Calculated properties

[r²SCAN] Ir (space group Fm-3m), in shear on (111) along [-1-12], other stresses relaxed (remark: not checked against measurements; approximate; only a few wavevectors were tested): ideal strength (true stress, limited by phonon instability) = 29.0 GPa, engineering shear strain γ at first instability = 15.7 %